Computed values

According to r2SCAN, orthorhombic yttrium monoaluminate (-0.5% biaxial strain parallel to (001)) has a harmonic mean of the directional hole effective masses of 1.040 m_e, a strain energy per atom of 0.712 meV atom⁻¹ and an average in-plane stress (tensile positive) of -1.889 GPa.